Computed values

We ran r²SCAN on PdZn2O4 (Imma, No. 74) and found that its shear modulus is 57.5 GPa, its Young's modulus is 155 GPa, its Poisson ratio is 0.35, its density is 6.50 g/cm³, its hydrostatic bulk modulus is 167 GPa and its universal anisotropy index is 0.51. When C20H40CuN6O8 (P-1, No. 2) is calculated with r2SCAN+rVV10, the nearest neighbours (H–O) is 0.97 Å, the nearest neighbours (N–H) is 1.02 Å, the nearest neighbours (H–C) is 1.08 Å, the nearest neighbours (C–O) is 1.26 Å, the nearest neighbours (N–C) is 1.34 Å and the nearest neighbours (C–C) is 1.39 Å. When HfZnBa2Se5 (Cmc21, No. 36) is calculated with r2SCAN+rVV10 shifted to the HSE06 gap, the refractive index at long wavelengths is 2.57, the electronic permittivity is 6.63, the refractive index at 589 nm is 2.80, the birefringence at long wavelengths is 0.167, the birefringence at 589 nm is 0.211 and the onset of direct absorption at 1 per μm is 1.89 eV. When AlCuKF6 (Pnma, No. 62) is calculated with r2SCAN+U, the largest spin moment within a sphere is 0.81 μB and the best other order less best altermagnet is 0.0 meV per magnetic atom. We ran r²SCAN on Ca2Rh3Cu (R-3m) and found that its formation energy is -0.40 eV per atom. When NiTiP2 (P4/nmm, No. 129) is calculated with r²SCAN, the formation energy is -0.84 eV per atom. When 99Ru Mössbauer spectroscopy of Cu2RuSc8 (C2/m, No. 12) is calculated with r²SCAN, the isomer shift against Ru metal (Ru) is 0.19 mm/s, the quadrupole coupling (Ru) is 0.53 mm/s, the field gradient Vzz (Ru) is 6.83 ×10²¹ V/m² and the field gradient's asymmetry (Ru) is 0.69. When Ca2LaRh9 (R-3m) is calculated with r²SCAN, the reflectance (450 nm) is 63 %, the reflectance (550 nm) is 67 %, the reflectance (633 nm) is 68 % and the reflectance (650 nm) is 68 %. When Ga3RuBa (Cm, No. 8) is calculated with r²SCAN, the mean Bader charge (Ba) is 1.16 e, the mean Bader charge (Ru) is -0.89 e and the mean Bader charge (Ga) is -0.09 e. When Pb2Na2CsBr7 (I4/mmm, No. 139) is calculated with r2SCAN+rVV10 shifted to the HSE06 gap, the calculated onset above band gap is 0.01 eV, the onset of direct absorption at 10 per μm is 3.28 eV, the direct absorption at 589 nm is 0.00 per μm and the efficiency of an ideal solar cell 0.5 μm thick by direct absorption is 10.3 %. When Ti2Sc2Ge2C (I4/mmm, No. 139) is calculated with r²SCAN, the volume is 17.0 Å³ per atom. We ran r2SCAN shifted to the HSE06 gap on Mn2Pr2O3Se2 (I4/mmm, No. 139) (remark: 4f levels left out) and found that its calculated onset above band gap is 0.63 eV, its onset of direct absorption at 10 per μm is 3.13 eV, its direct absorption at 589 nm is 0.00 per μm and its efficiency of an ideal solar cell 0.5 μm thick by direct absorption is 2.5 %. When Al2Pt3Ba (P6/mmm, No. 191) is calculated with r²SCAN, the width of hyperbolic range is 0.00 eV and the mean interband ε2 from 800 to 2500 nm is 37. We ran r2SCAN+rVV10 on Tl3CsBr8 (P-3m1, No. 164) and found that its mean Bader basin volume (Cs) is 42.4 Å³, its mean Bader basin volume (Tl) is 27.3 Å³ and its mean Bader basin volume (Br) is 43.6 Å³. When HfGeTe (P4/nmm, No. 129) is calculated with r²SCAN, the states at the Fermi level is 0.20 per eV per atom. We ran r2SCAN+rVV10 on FrAs4O6I (P6/mmm, No. 191) and found that its electron mass (in the ab plane) is 0.32 m_e and its electron mass (along c) is 1.0 m_e.